* Ba₂AgUO₆ in I4/mmm, tetragonal: r²SCAN+U E_f -2.7 eV atom⁻¹
* Ag3Pd3O8 in R-3m: r2SCAN E_f -0.4 eV atom⁻¹
* PbFeVO₅ in C2/c, monoclinic: r²SCAN+U E_f -2.0 eV atom⁻¹
* TlTeBrCl₆ in P3m1, trigonal: r²SCAN+rVV10 E_f -0.8 eV atom⁻¹
* TaMnFe in Imma, orthorhombic: r2SCAN E_f -0.1 eV atom⁻¹
* CsPbCo₂O₆ in P312, trigonal: r²SCAN+rVV10 E_f -1.3 eV atom⁻¹
* NaCuMn₂O₆ in P6₃/mcm, hexagonal: r²SCAN+rVV10 E_f -1.7 eV atom⁻¹
* PbU₂O₄Br₄ in C2/m, monoclinic: r²SCAN+rVV10 E_f -2.4 eV atom⁻¹
* SrSnN2 in Pna21: r2SCAN E_f -0.5 eV atom⁻¹
* Rb₂CuScF₆ in Fm3̄m, cubic: r2SCAN E_f -3.2 eV atom⁻¹
* Li3BO3 in R-3c, no spin: PBE E_f -2.2 eV atom⁻¹
* KFe2As2 in I4/mmm: r2SCAN E_f -0.4 eV atom⁻¹
* ordered Hf₀.₅Zr₀.₅Ir₃ in P4/mmm, tetragonal: r2SCAN E_f -0.8 eV atom⁻¹
* Fe₂O₃ in Imm2, orthorhombic: r²SCAN+U E_f -1.6 eV atom⁻¹; vs measured: Fe2O3 (haematite, R-3c): formation enthalpy = -824.2 kJ/mol (298.15 K)
* ZrNI in P3̄m1, trigonal: r²SCAN+rVV10 E_f -1.6 eV atom⁻¹
* LuTaO4 in P21: HSE06 E_f -3.3 eV atom⁻¹